DFT results

Within DD-PBE0, a-InGaZnO4 (cooled at 270 K/ps) with interstitial F (fluoride site in the -1 state, cation–F distances 2.09 Å (In), 2.14 Å (Zn), 2.35 Å (In), E_F at the CB edge, vs. ½F2) (remark: a learned potential made the glass; not checked against measurements; one site in one model) is found to have a formation energy at charge -1 of -3.38 eV.
Within DD-PBE0, the peroxide state of self-trapped holes (charge +2) in amorphous In-Ga oxide with cation ratio In:Ga = 2:1 (on atoms within a few Å of an O site at the top of the valence band, originally bonded to In at 2.14 Å, In at 2.19 Å, In at 2.20 Å, In at 2.27 Å, Fermi level at the conduction band minimum, against the perfect film) (remark: a learned potential made the glass; not checked against measurements, and a related check on crystals missed; one site in one model) is found to have a formation energy at charge +2 of 2.96 eV.
H/CoSi(100) (Co/Si termination, O precoverage 7.7 nm⁻²) (surface cell area 1.17 nm²) was studied in RPBE//rev-vdW-DF2 (remark: the same calculation in rev-vdW-DF2 missed its lab check on clean surfaces; the surface itself rearranges; the layer rearranges into a lower form than its reference; an adsorbed state may be short-lived; the layer has a lower arrangement that the search missed), where its formation energy w.r.t. H2 gas equals -0.32 eV and its adsorption energy difference from the bare surface (positive if weaker) equals -0.21 eV.
Within RPBE//rev-vdW-DF2, (CH3)3CN adsorbed on (10-11)-oriented ε-TaN terminated by nitrogen atoms (remark: the same calculation in rev-vdW-DF2 missed its lab check) is found to have a ΔE_f (vs. CH4(g), NH3(g), H2(g)) of 2.44 eV.
Within r²SCAN+rVV10//rev-vdW-DF2, the W(CH2) adsorbate on W(110) (remark: the same calculation in rev-vdW-DF2 missed its lab check) is found to have a reaction energy of formation from solid tungsten, gaseous CH4 and gaseous H2 of 1.74 eV.
atomic N adsorbed on Mo(321) precovered with 9.0 C per nm² (1.11 nm² cell) was studied in rev-vdW-DF2 (remark: this method missed its lab check on clean surfaces; the surface itself rearranges; the search may have missed a lower arrangement of the layer; may include a further rebuilding of the surface), where its E_form using NH3 gas and H2 gas as references equals -0.49 eV and its adsorption energy difference from the bare surface (positive if weaker) equals 0.36 eV.
Within RPBE//rev-vdW-DF2, the CH3CH(CH3)CH2C(CH3)CH3 adsorbate on Ru(0001) (remark: the same calculation in rev-vdW-DF2 missed its lab check) is found to have an E_form using CH4 gas and H2 gas as references of 6.52 eV.
Within optB88-vdW//rev-vdW-DF2, CH3CNCH3 adsorbed on Si-terminated MnP-type RhSi(011) (axes b < a < c) (remark: the same calculation in rev-vdW-DF2 missed its lab check) is found to have a ΔE_f (vs. CH4(g), NH3(g), H2(g)) of 2.12 eV.
a substitutional nitrogen impurity (N_O) in amorphous In-Ga-Zn-O of composition In:Ga:Zn = 2:1:2 (oxygen position formerly bound to zinc (2.01 Å) and indium (2.08, 2.19, 2.24 Å), electron chemical potential at the CBM, atomic references ½N2 and ½O2) was studied in HISS (remark: a learned potential made the glass; not checked against measurements, and a related check on crystals missed; one site in one model), where its formation energy at charge +1 equals 5.51 eV and its formation energy at charge -1 equals 3.57 eV.
Within r²SCAN+rVV10//rev-vdW-DF2, SiH2SiH2 adsorbed on Mo/Si-terminated tetragonal MoSi2(110) (remark: the same calculation in rev-vdW-DF2 missed its lab check) is found to have an E_form using SiH4 gas and H2 gas as references of -1.93 eV.
Within optB88-vdW//rev-vdW-DF2, CH3C(CH)OH adsorbed on Ni/Si-terminated NiSi(111) (remark: the same calculation in rev-vdW-DF2 missed its lab check) is found to have a ΔE_f (vs. CH4(g), H2O(g), H2(g)) of 2.18 eV.
a substitutional fluorine impurity (F_O) in amorphous In-Ga-Zn-O of composition In:Ga:Zn = 10:1:1 (for E_F at the conduction band minimum and ½F2 and ½O2 reservoirs, at the oxygen site formerly bound to indium at 2.09, 2.15 and 2.18 Å) was studied in HSE06 (relaxed in HSE06) (remark: a learned potential made the glass; not checked against measurements; one site in one model), where its formation energy at charge +1 equals -1.39 eV.
Within rev-vdW-DF2, the CH3C(CH2)(CH3)NH2 adsorbate on Ir(111) (remark: this method missed its lab check) is found to have a ΔE_f (vs. CH4(g), NH3(g), H2(g)) of 1.30 eV.
a substitutional chlorine impurity (Cl_O) in amorphous In-Ga-Zn-O of composition In:Ga:Zn = 1:3:6 (E_F = E_C, relative to ½Cl2 and ½O2, O site with Zn neighbors at 1.93, 1.98, 2.00 and 2.11 Å in the pristine host) was studied in HISS (remark: a learned potential made the glass; not checked against measurements; one site in one model), where its formation energy at charge +1 equals 1.62 eV and its formation energy at charge -1 equals 3.13 eV.
SiC adsorbed on Ru/Si-terminated CsCl-type RuSi(110) was studied in r²SCAN+rVV10//rev-vdW-DF2 (remark: the same calculation in rev-vdW-DF2 missed its lab check), where its ΔE_f (vs. CH4(g), SiH4(g), H2(g)) equals 2.21 eV.
Within r²SCAN+rVV10//rev-vdW-DF2, atomic B adsorbed on Si-terminated C54-TiSi2(111) (remark: the same calculation in rev-vdW-DF2 missed its lab check; the surface itself rearranges) is found to have an E_form using BH3 gas and H2 gas as references of -0.66 eV.
Within optB88-vdW//rev-vdW-DF2, atomic nitrogen adsorbed on Si-terminated TaSi2(10-12) (remark: the same calculation in rev-vdW-DF2 missed its lab check; the surface itself rearranges) is found to have an E_form using NH3 gas and H2 gas as references of -0.68 eV.
an adsorbed H atom on the Al-terminated RuAl(100) surface precovered with 14.9 F atoms/nm² (surface cell area 1.07 nm²) was studied in RPBE//rev-vdW-DF2 (remark: the same calculation in rev-vdW-DF2 missed its lab check on clean surfaces; the surface itself rearranges), where its formation energy w.r.t. H2 gas equals -0.21 eV and its adsorption energy difference from the bare surface (positive if weaker) equals -0.05 eV.
IrCp adsorbed on Si-terminated IrSi(011) (axes b < a < c) was studied in RPBE//rev-vdW-DF2 (remark: the same calculation in rev-vdW-DF2 missed its lab check), where its reaction energy of formation from solid iridium, gaseous CH4 and gaseous H2 equals 5.71 eV.
missing O atom near the interface of amorphous SiO2 with amorphous InGaZnO4, atomistic model 2 (4.4 Å from interface 1 in a-SiO2, coordinated by 2 Si, E_F at the a-InGaZnO4 VBM, chemical potential referenced to O2 molecules) was studied in HISS (remark: one site in one model; a nearby site is lower; a lower state of another sort isn't counted; not converged with the cell's size; not checked against measurements), where its formation energy of the defect with charge q = +2 equals 1.49 eV.
one added water molecule (whole or as two hydroxyls) in amorphous In-Ga-Zn oxide (In:Ga:Zn = 1:2:1) (at a site beside a void where it rests at charge 0 as two hydroxyls, with O bonded to Ga at 1.94 Å, Zn at 2.23 Å, In at 2.29 Å, and O bonded to Ga at 2.10 Å, Ga at 2.13 Å, Zn at 2.44 Å, Fermi level at the conduction band minimum, against water vapour) was studied in HISS (remark: a learned potential made the glass; not checked against measurements, and a related check on crystals missed; without dispersion; one site in one model), where its formation energy at charge 0 equals -0.24 eV.
atomic N adsorbed on Al/Ni-terminated NiAl(110) was studied in rev-vdW-DF2 (remark: this method missed its lab check), where its E_form using NH3 gas and H2 gas as references equals 0.43 eV.
Within optB88-vdW//rev-vdW-DF2, SiH2SiH2 adsorbed on Co/Si-terminated CoSi2(110) (remark: the same calculation in rev-vdW-DF2 missed its lab check) is found to have an E_form using SiH4 gas and H2 gas as references of -1.64 eV.
a Si vacancy near the interface of coherently strained Si0.75Ge0.25 on a Si(001) substrate (4.8 Å into the Si0.75Ge0.25 from interface 1, at a site bonded to 4 Si, Fermi level at the VBM of Si0.75Ge0.25, against Si) was studied in HSE06 (remark: one site in one model; the defect moves or rebonds away from this site; not checked against measurements), where its formation energy of the defect with charge q = +2 equals 4.07 eV and its formation energy of the defect with charge q = +1 equals 3.90 eV.